First-principles data

CF₂ adsorbed on GaAs(110) with one OH on each top Ga and one H on each top As (associative (non-dissociative) adsorption at 0.74 nm⁻²) was studied in r2SCAN+rVV10 (remark: the surface is metastable, as it has a lower form; at best metastable, as a reacted form is lower in r2SCAN+rVV10; a bond of the surface opens), where its min. d(C–Ga), adsorbate C to surface Ga equals 2.01 Å, its min. d(C–As), adsorbate C to surface As equals 2.00 Å and its largest C-F bond length change, adsorbed minus free molecule equals 0.076 Å.